| Compound | System | Method | Remark | Result |
|---|---|---|---|---|
| Cu at the Σ19 (116)[1-10] symmetric tilt grain boundary in bcc Mo | one solute atom per 0.61 nm² | r²SCAN | only its sign was checked against measurements | Rice-Wang change in work of separation per solute atom, solute left in its as-cleaved position (negative if embrittling) -0.34 eV; ΔW_sep per unit area, no solute redistribution after cleavage -0.09 J/m² |
| solute Mn at the Σ9 (111)/(-1-15) asymmetric grain boundary ([1-10] tilt axis) in fcc copper | areal solute density 1/1.00 nm⁻² | r²SCAN | only its sign was checked against measurements | Rice-Wang change in work of separation per solute atom, solute left in its as-cleaved position (negative if embrittling) 0.14 eV; ΔW_sep per unit area, no solute redistribution after cleavage 0.02 J/m² |
| Mn at the Σ7 (21-30)[0001] symmetric tilt grain boundary in hcp Ru | one solute atom per 0.61 nm² | r²SCAN | only its sign was checked against measurements; the host has moments that may be an artifact | solute-induced change in the work of separation per solute atom in the Rice-Wang model, lowest-energy site on either fracture surface (negative = embrittling) -0.46 eV; segregation-induced change in ideal work of fracture per unit area, solute at its most stable site on either fracture surface -0.12 J/m² |